DFT-PBEsol predicts that Sn2GeSi (R3m) has an E_form of 0.2 eV per atom.

rVV10 predicts that HfWSe₂Te₂ (P3m1) has an E_form of -0.4 eV per atom.

DFT (LDA) gives Pb3SiC2 (P3m1) an E_form of 0.8 eV per atom.

PW91 gives K2Ge2PSb (P3m1) (remark: doubtful: it includes the strain energy of another functional's geometry) an E_form of -0.3 eV per atom.

DFT (r2SCAN) gives K₄CdP₂ (R-3m) an E_form of -0.5 eV per atom.

MACE-MPA-0 (machine-learned potential) predicts that CaGe₂ (P6₃mc) has an E_form of -0.5 eV per atom.

PET-OMat-S (machine-learned potential) gives Pb₃SSe₂ (Immm) an E_form of -0.6 eV per atom.

PET-OMat-S (machine-learned potential) gives IrCo2 (I4/mcm) an E_form of 0.4 eV per atom.

DFT (r2SCAN) gives ScTaO₄ (I-4m2) (remark: doubtful: it includes the strain energy of another functional's geometry) an E_form of -3.4 eV per atom.

RPBE gives RbCoF₃ (Pm-3m) (remark: doubtful: it includes the strain energy of another functional's geometry) an E_form of -2.0 eV per atom.

LDA+SOC predicts that TiTaSiGe (Pmm2) (remark: doubtful: it includes the strain energy of another functional's geometry) has an E_form of -0.4 eV per atom.

AM05 gives Sn2Ge2SeTe3 (Cm) (remark: doubtful: it includes the strain energy of another functional's geometry) an E_form of -0.2 eV per atom.